DFT results

Compound  Space group  Theory  ΔH_f [eV atom⁻¹]
SrCaTe2  P4/mmm  BLYP  -1.89